Computed values

Task: estimate the HSE result for monoclinic Cu3YLa2O6 in C2/m (in the unit cell of YIn2Cu3O6).
Answer: computed electronic band gap 3.68 eV

Q: What does HSE give for Li4HfCO6 in C2 (at 16 GPa)?
A: The computed electronic band gap is 6.22 eV.

Q: What does GFN1-xTB (tight binding) give for an atomically thin sheet of niobium diselenide (NbSe2) (in the unit cell of MoSe2)?
A: The computed electronic band gap is 0.00 eV.

Q: What does PBE0 give for orthorhombic Al2ScLaO6 in Imm2 (under an applied pressure of 4.5 GPa)?
A: The computed electronic band gap is 6.25 eV.